Calculated properties

1. Be3Zn3P4 [P-43m]: r2SCAN meta-GGA B0 86 GPa
2. TiTa2FeCoGeC3 [No. 99]: r2SCAN meta-GGA B0 226 GPa
3. Sr2AgCdSnBi [No. 156]: r2SCAN meta-GGA B0 40 GPa
4. Re3FeRu2B6 [No. 187]: r2SCAN meta-GGA B0 298 GPa
5. SnSbTe [No. 164]: r2SCAN meta-GGA B0 22 GPa
6. MgCr2S4 [Fd-3m]: r2SCAN meta-GGA B0 88 GPa
7. breithauptite (NiSb) [P63/mmc]: r2SCAN meta-GGA B0 125 GPa
8. HgSnAs2 [No. 166]: r2SCAN+rVV10 B0 75 GPa
9. La5Fe2Nb2Si2N7 [No. 139]: r2SCAN meta-GGA B0 125 GPa
10. Y3Fe4Si6 [No. 65]: r2SCAN meta-GGA B0 121 GPa
11. Li2V3O5 [No. 2]: r2SCAN+U B0 152 GPa
12. gamma-selenious anhydride [No. 26]: r2SCAN+rVV10 B0 31 GPa